DFT results

HISS run on 2H-aluminum nitride, Pt-on-Al substitution (PtAl), μ_tot(q = +2) = 1 μB, μ_tot(q = +1) = 2 μB (remark: such values missed their lab check) finished: full width at half maximum of the emission band at 0 K for electron capture at charge +2 = 0.53 eV
HSE06 run on α-Al2O3 in R-3c, C on O's site, net spin 0 μB at charge +4 and 1 μB at charge +3 (remark: it has rearranged away from the named sites; the same atoms are lower as another defect; an unsure charge correction; such values missed their lab check) finished: full width at half maximum of the emission band at 0 K for electron capture at charge +4 = 0.87 eV
DD-r2SCAN run on zinc-blende GaP in F-43m, Sb on Ga's site, net spin 0 μB at charge +2 and 1 μB at charge +1 (remark: such values missed their lab check) finished: full width at half maximum of the emission band at 0 K for electron capture at charge +2 = 0.20 eV, emission bandwidth at 0 K for hole capture by a center of charge +1 = 0.20 eV
HISS run on diamond cubic silicon, substitutional Pt adjacent to the C interstitial (Pt_Si–C_i), spin state with total moment 0 μB for defect charge 0 and 1 μB for defect charge -1, metastable form of the defect at charge -1 (remark: the same atoms are lower as another defect; the spin is unsure; such values missed their lab check) finished: full width at half maximum of the emission band at 0 K for electron capture at charge 0 = 0.10 eV, emission bandwidth at 0 K for hole capture by a center of charge -1 = 0.10 eV